Simulation summary

crystal	case	theory	remark	result
amorphous In-Ga-Zn oxide (In:Ga:Zn = 1:1:2)	O atom (bonded to 2 Ga and 1 Zn; 3.56 Å from the defect) at interstitial H (charge -1; as a hydroxyl; nearest metals Zn at 2.4 Å, Ga at 2.6 Å, Ga at 2.7 Å, Zn at 3.0 Å and Ga at 3.0 Å)	LAK on r2SCAN geometries	such values missed their lab check; a learned potential made the glass; metals trap two of the electrons, and in HSE06 such forms are almost never as stable as charge +1	¹⁷O quadrupole coupling constant (C_Q) 5.12 MHz
low-density amorphous InGaZnO4 (5.24 g/cm³)	Ga atom (neighbours O at 1.82, 1.85 and 1.93 Å; H at 1.55 Å; nearest metal In at 3.00 Å; 1.55 Å from the defect) at an O vacancy holding two H (charge 0; as two H on metals; the missing O was bonded to 2 Ga and 1 Zn; nearest metals Ga at 1.9 Å, Zn at 2.1 Å, Ga at 2.2 Å, In at 3.4 Å and Ga at 3.7 Å)	LAK on r2SCAN geometries	such values missed their lab check; a learned potential made the glass	NQCC C_Q for Ga-71 26.5 MHz; EFG asymmetry parameter η 0.75
aqueous half-reaction [Co(H2PO4)(H2O)5]²⁺ + e⁻ ⇌ [Co(H2PO4)(H2O)5]⁺	ligand, in any protonation state: phosphate	r2SCAN-D4/SMD//B3LYP-D4 with 12 explicit outer waters	the method's mean absolute error on like measurements is 0.30 V; a structure keeps a stray imaginary mode	standard potential E° vs. SHE 1.09 V
antipolar Pbca phase of ZrO2 with Gd substituted on 6.25% of the cation sites and 1.56% of the O sites vacant for charge compensation	epitaxially strained to the (111) plane of the polar phase at +1% biaxial strain, in its own lowest-energy orientation, single Zr30Gd2O63 SQS	HSE06 on r2SCAN+rVV10 geometries	not checked against measurements	ΔE vs. polar Pca21 film 0.3 meV per formula unit
β-Si3N4(0001) precovered with 6.0 F nm⁻² and 6.0 NH nm⁻², with a further 5.3 HF nm⁻² adsorbed	A = 1.50 nm² per surface cell	HSE06//r2SCAN+rVV10	a rebuilt layer, which a real surface needn't reach	VBM of the upper half of the slab vs. vacuum -6.75 eV; lowest unoccupied state in the upper half of the slab, referenced to the vacuum level -0.97 eV
gaseous CuFCl	name: chlorofluorocopper	CCSD(T)//ωB97X-D3(BJ)	-	VIE 11.86 eV
antipolar Pbca phase of ZrO2 with Y substituted on 18.8% of the cation sites and 4.69% of the O sites vacant for charge compensation	unstressed, disorder represented by a single Zr26Y6O61 quasirandom cell	HSE06 on r2SCAN+rVV10 geometries	not checked against measurements; the antipolar phase is strongly distorted; a more distorted form of the stress-free antipolar phase is lower	calculated electronic band gap (counting any defect levels) 5.01 eV
isolated Zn⁰–Zr⁰ atom pair	lowest-energy state found, with respect to the isolated atoms	scalar-relativistic ωB97M-V	not checked against measurements	interatomic potential at 2.2 Å 1.020 eV; interatomic potential at 2.4 Å 0.306 eV; interatomic potential at 2.6 Å 0.031 eV
In-Ga-Zn oxide (amorphous, 3:2:1 metal atomic ratio)	Ga atom (neighbours O at 1.84, 1.87 and 1.87 Å; nearest metal Ga at 3.17 Å; 1.9 Å from the defect) with the most spin in its sphere at an O vacancy (charge +1; the missing O was bonded to 1 In, 1 Ga and 1 Zn; nearest metals Ga at 1.9 Å, Zn at 2.5 Å, In at 2.6 Å, In at 3.1 Å and Ga at 3.4 Å)	LAK on r2SCAN geometries	not checked against measurements; a learned potential made the glass; it may ionize in a larger cell; the isotropic part lacks core polarization; this form is never the stable one in HSE06	⁶⁹Ga isotropic hyperfine coupling constant 2649 MHz; smallest-magnitude ⁶⁹Ga A-tensor principal value 2573 MHz; principal value of A(⁶⁹Ga) with the second-largest magnitude 2575 MHz; largest-magnitude principal value of the ⁶⁹Ga hyperfine tensor 2799 MHz
In-Ga-Zn oxide (amorphous, 10:1:1 metal atomic ratio)	In atom (neighbours O at 2.12, 2.13, 2.15, 2.19 and 2.37 Å; nearest metal In at 3.38 Å; 2.23 Å from the defect) at an O vacancy (charge +1; the missing O was bonded to 3 In; nearest metals In at 1.7 Å, In at 2.2 Å, In at 2.3 Å, In at 3.2 Å and In at 3.6 Å)	DFT (r2SCAN)	not checked against measurements; a learned potential made the glass; this method's Ga and In couplings were 30 to 70% too small in two measured radicals; the isotropic part lacks core polarization; this form is never the stable one in HSE06	A_iso(¹¹⁵In) 212 MHz; smallest-magnitude principal value of the ¹¹⁵In hyperfine tensor 194 MHz; principal hyperfine parameter A_ii of ¹¹⁵In (second largest in magnitude) 196 MHz; ¹¹⁵In A-tensor principal value (largest by absolute value) 245 MHz
α-quartz SiO2(0001) with 9.7 geminal silanols per nm²	ordered monolayer of the aminosilane C12H29NSi (O-H* + R-SiMe2(NMe2) → O-SiMe2R* + HNMe2, R = octyl), 1.95 molecules per nm², 2 per cell	BEEF-vdW on rev-vdW-DF2 geometries	this kind of calculation missed its lab check; such changes were mostly too negative	work function change upon coating (vacuum level shift, no band bending) -0.90 eV
monoclinic (P21/c) ZrO2 with La on 3.12% of the cation sites, Gd on 3.12% of the cation sites and compensating vacancies on 1.56% of the O sites	stress-free, one quasi-random Zr30LaGdO63 cell	DFT (PBEsol)	-	average clamped static dielectric constant 21.1; minimum principal value of the static relative permittivity tensor at fixed strain 17.6; intermediate principal static dielectric constant at constant strain 22.1; highest principal component of the static clamped-strain permittivity 23.5